Computed values

Cs$_{2}$SrYbSb$_{2}$ [P$\bar{4}$m2, No. 115]; r2SCAN+rVV10 shifted to the HSE06 gap; refractive index at 589 nm (E ⊥ c) 2.58; n$_{c}$(589 nm) 2.59